Computed values

[rev-vdW-DF2] the reaction Rh(EtCp)(cod)* → Rh(cyclo[CH2CH2CHCHCH2CHCHCH])(EtCp)* + H* on Rh(211) precovered with 7.3 CO per nm², 1.78 nm² cell, cod: 1,5-cyclooctadiene (remark: this method missed its lab check on clean surfaces' barriers; the saddle has no imaginary mode on a rigid slab): activation barrier relative to the adsorbed reactant = 1.04 eV, ETS − E(gas-phase reactant) = -1.01 eV, difference in gas-referenced transition-state energy between the covered and clean surfaces (covered − clean) = 1.74 eV
[r²SCAN ΔSCF] HfSiO4 (I41/amd), P on Si's site next to a vacancy of O, charge +1, atom: O with 1 P at 1.60 Å and 2 Hf at 2.27 Å, 1.6 Å from the defect (remark: such values missed their lab check): binding-energy shift of the O 1s photoemission peak from its position in the defect-free material = 0.63 eV, initial-state contribution to the O 1s core-level shift relative to the perfect crystal = 0.92 eV, core-hole screening component of the oxygen 1s XPS chemical shift vs. the defect-free crystal = -0.29 eV
[r²SCAN] non-crystalline In–Ga–Zn oxide with [In]:[Ga]:[Zn] = 4:1:1, O atom (bonded to 2 In and 1 Ga; 3.28 Å from the defect) at an O vacancy (charge 0; the missing O was bonded to 2 In, 1 Ga and 1 Zn; nearest metals Zn at 1.7 Å, Ga at 1.7 Å, In at 2.4 Å, In at 2.4 Å and Ga at 3.3 Å) (remark: such values missed their lab check; a learned potential made the glass): electric quadrupole coupling constant C_Q of the O-17 nucleus = 5.72 MHz, ηQ = 0.16
[HSE06 on r²SCAN geometries] amorphous Ga-Zn-O with Ga:Zn = 1:5, O atom (bonded to 4 Zn; 3.57 Å from the defect) at an O vacancy (charge +2; the missing O was bonded to 1 Ga and 3 Zn; nearest metals Zn at 2.3 Å, Zn at 2.4 Å, Zn at 2.5 Å, Ga at 3.1 Å and Zn at 3.4 Å) (remark: such values missed their lab check; a learned potential made the glass; includes a lasting rearrangement of the glass): electric quadrupole coupling constant C_Q of the O-17 nucleus = 1.75 MHz
[PW6B95-D3(BJ)//ωB97X-D3(BJ)] gas-phase ligand exchange TiHCpCl2 + SiH4 → TiH2CpCl + SiH3Cl (remark: not checked against measurements): enthalpy change from reactants to products at 298 K = 108.3 kJ mol⁻¹
[r²SCAN+rVV10] 4H-SiC(0001):OH, one OH group per outermost Si, reaction O-H* + TiCl4 → O-TiCl3* + HCl (first ligand exchange), 0.98 nm² cell (remark: on the hexagonally stacked one of this polytype's two terraces; charges from the smooth valence density): net Bader charge of the reacting O at the TS = -1.46 e, net Bader charge of the reacting H at the TS = 0.60 e, net Bader charge of the reacting Ti at the TS = 2.15 e, net Bader charge of the reacting Cl at the TS = -0.63 e
[r²SCAN-D4/SMD//B3LYP-D4] cleavage of the In–N bond by aqueous F⁻ in the InCl2(H2O)-NHIn(OH)2(H2O) cluster model of InN, 3 further explicit waters, etchant at 1 mol/L, a path on which the metal first binds the new group (remark: this method missed its lab check; the metal has fewer neighbors than in many solids, so may react far more easily than its film; the metal may hold too few waters; ωB97M-V's barriers on metals are below measured ones; forms with a further bridge, which can be much lower, were left out): Gibbs energy of activation at 25 °C taken as the largest increase from the reactants or any preceding minimum = 67.8 kJ mol⁻¹, per-bond log10 TST rate (rate in s⁻¹) for 1 M etchant at T = 25 °C = 0.9
[RPBE on r²SCAN geometries] fluorinated monoclinic HfO2(-111), with 18.3 F per nm², after 2.3 exchanges per nm² of O for 2 F, one impact of a neutral 25 eV Ar atom, incident along the normal, on a line that passes 1.32 Å from F 1.0 Å above the top and 0.56 Å from Hf 0.5 Å below the top, slab at 0 K (remark: not checked against measurements; one trajectory, not a mean; too near zero to tell its sign): net impact-induced energy change after slab relaxation, counting departed species at rest and taking the unimpacted slab plus free projectile as zero = -0.19 eV
[r²SCAN+rVV10] anatase TiO2 with 2 W for Ti and 1 Ti vacancy in 16 formula units, lowest arrangement found, stress-free, space group C2 (remark: not checked against measurements): shortest crystallographic axis length = 3.798 Å, middle value of the three lattice constants = 3.798 Å, longest lattice parameter = 9.426 Å, volume per f.u. = 33.99 Å3, max. displacement from ideal site = 0.35 Å
[r²SCAN] amorphous Ga-Zn-O with Ga:Zn = 1:2, Zn atom (with a share of the trapped electrons; neighbours O at 2.05, 2.07 and 2.12 Å; nearest metal Zn at 2.38 Å; 1.41 Å from the defect) at an O vacancy with one H 4.0 Å away (charge -1; as H on metal; the missing O was bonded to 1 Ga and 2 Zn; the metals nearest to the vacant site are Zn at 1.4 Å, Zn at 1.7 Å, Ga at 2.1 Å, Ga at 3.1 Å and Zn at 3.2 Å) (remark: not checked against measurements; a learned potential made the glass; metals trap two of the electrons, and in HSE06 such forms are almost never as stable as charge +1; without the cell's charged background, about 0.2 eV higher per unit of positive charge; with the core hole its sign may differ): initial-state Zn 1s core-level binding energy shift relative to the Zn average in the defect-free film = 0.52 eV, initial-state contribution to the Zn 1s binding energy shift, referenced to the same atom with no defect present = 0.64 eV
[HSE] near-interface oxygen vacancy in a-HfO2/a-Al2O3, 3.0 Å into the amorphous Al2O3 from interface 1, at a site bonded to 3 Al (remark: one site in one model; a lower structure may be missing; this method missed its lab check): (+2/0) charge transition level above the VBM of amorphous HfO2 = 4.31 eV, EC − Et (+2/0, a-HfO2) = 1.24 eV, (+2/0) charge transition level above the VBM of amorphous Al2O3 = 4.35 eV, EC − Et (+2/0, a-Al2O3) = 1.09 eV
[HSE] interstitial oxygen near the interface between amorphous HfO2 and the underlying amorphous In3GaZn2O8, 1.0 Å into the amorphous HfO2 from interface 1, bonded to 2 Hf + 1 O + 1 Zn at charge +2, bonded to 1 Hf + 1 In + 1 Zn at charge -2 (remark: one site in one model; this method missed its lab check): (0/-2) charge transition level above the VBM of amorphous HfO2 = 2.02 eV, EC − Et (0/-2, a-HfO2) = 3.53 eV